{"formula": "InMoO₃", "sg": "R3c, #161", "xc": "r2SCAN+U", "elastic shear modulus [GPa]": 69}
{"formula": "Ga₈Sn₃Te₁₇", "sg": "P4, #75", "xc": "an independent-particle absorption spectrum (r2SCAN+rVV10, shifted to HSE06's gap)", "long-wavelength birefringence in the independent-particle approximation": 0.252, "variation of the optical absorption onset with polarisation [eV]": 0.46, "index of refraction n(λ → ∞) at the independent-particle level": 3.56, "ion-clamped dielectric constant within the independent-particle approximation (IPA)": 12.66, "maximum theoretical power conversion efficiency (PCE) of a solar absorber layer 50 nm thick [%]": 13.9, "calculated absorption onset relative to the band gap [eV]": 0.28}
{"formula": "TaReTe", "sg": "F4̄3m, #216", "xc": "r2SCAN", "heat of formation [eV atom⁻¹]": 0.11}
{"formula": "NaSi3As3", "sg": "Cmc21", "xc": "r2SCAN+rVV10", "calculated smallest valence-to-conduction band separation at the same k-point [eV]": 1.34}
{"formula": "Ru4AlSi3", "sg": "Im-3m", "case": "(211) surface", "xc": "r2SCAN", "γ_surf [J/m^2]": 2.37}
{"formula": "ZrNbB2S", "sg": "P3m1", "xc": "r2SCAN", "heat of formation [eV atom⁻¹]": -1.12}
{"formula": "SrV₂O₅", "sg": "Pmmn, #59", "xc": "Boltzmann equation in the hybrid HSE06", "relative coherence contribution to the lattice thermal conductivity at 300 K (BTE, HSE06) [%]": 4.17, "mean frequency-normalised phonon linewidth at 300 K from HSE06 Boltzmann transport [%]": 1.67}
{"formula": "LaVO₂F", "sg": "Pnma, #62", "xc": "r2SCAN+U", "heat of formation [eV atom⁻¹]": -3.25}
{"formula": "K₃BaCoHf₄O₁₂", "sg": "P3m1, #156", "xc": "HSE06", "calculated Eg [eV]": 3.24}
{"formula": "SrCaTa₃NbSi₈O₂₈", "sg": "P1, #1", "xc": "r2SCAN", "incompressibility [GPa]": 81}
{"formula": "WSeS", "sg": "Pnnm", "xc": "r2SCAN+D4", "lattice thermal conductivity along the most conductive direction at 300 K (dispersion-corrected r2SCAN) [W m-1 K-1]": 80.3}
{"formula": "CuPd₃O₄", "sg": "Cmmm, #65", "xc": "Boltzmann equation in r2SCAN+rVV10", "remark": "without scattering by electrons or spins", "κL,max/κL,min at 300 K (r2SCAN, BTE)": 1.31, "lowest principal lattice thermal conductivity at 300 K from the phonon Boltzmann equation with r2SCAN force constants [W m-1 K-1]": 54.26, "r²SCAN+rVV10 κl,avg at T = 300 K [W m-1 K-1]": 62.7}
{"formula": "ScGa2", "sg": "Imma", "case": "(001) surface", "xc": "r2SCAN", "γ_surf [J/m^2]": 1.19}
{"formula": "Cu₂SiS₃", "sg": "Cmc2₁, #36", "xc": "r2SCAN", "lattice thermal conductivity along the most conductive direction at 300 K (BTE, r2SCAN) [W m-1 K-1]": 6.30}
{"formula": "mercury titanate", "sg": "R3̄, #148", "xc": "r2SCANh", "heat of formation [eV atom⁻¹]": -2.12}
{"formula": "W₃MoOs₄", "sg": "Pmm2, #25", "xc": "r2SCAN", "reflectance at a wavelength of 58.4 nm from time-dependent density functional theory [%]": 44.3, "reflectance at a wavelength of 30.4 nm from time-dependent density functional theory [%]": 0.85, "absorption length at 58.4 nm (TDDFT) [nm]": 4.3, "absorption length at 30.4 nm (TDDFT) [nm]": 13.8}